{"compound": "Ta2NbP3", "system": "(10-10)-oriented slab, ~10 Å thick ({11-20} of the parent hexagonal lattice)", "method": "HSE06", "calculated energy band gap [eV]": 0.00}
{"compound": "Cu2CdGeS2Se2", "space_group": "Fmm2", "method": "r2SCAN", "calculated energy band gap [eV]": 0.48}
{"compound": "Cs2Zn3Cd5P2As4", "space_group": "Fmm2", "method": "PBEsol", "remark": "doubtful: the gap is so narrow that the bands may be crossed or inverted", "calculated energy band gap [eV]": 0.10}
{"compound": "PdNi2Sn4", "space_group": "R-3m", "system": "(10-11) surface, 10.6 Å film", "method": "AM05", "calculated energy band gap [eV]": 0.00}
{"compound": "Hf5ZrAl2C2", "space_group": "Amm2", "method": "HSE06", "calculated energy band gap [eV]": 0.00}
{"compound": "NbVSb4", "space_group": "Cm", "system": "(010) surface, 3.6 Å film", "method": "HSE06", "calculated energy band gap [eV]": 0.00}
{"compound": "BaSrCrO4", "space_group": "P21/m", "method": "PBEsol", "calculated energy band gap [eV]": 0.64}
{"compound": "PdPtNi2Ge2", "space_group": "P21/m", "method": "r2SCAN", "calculated energy band gap [eV]": 0.00}